Benchmark for HoCo12B6 (R-3m)

Lattice constant c: calculated: DFT (PBE) 7.39 Å | experiment: 7.414 Å (SrNi12B6 type, 78 K); 7.439 Å (SrNi12B6 type, 298 K); 7.454 Å (SrNi12B6 type, 298 K)
Lattice constant a: calculated: DFT (PBE) 9.374 Å | experiment: 9.451 Å (SrNi12B6 type, 298 K)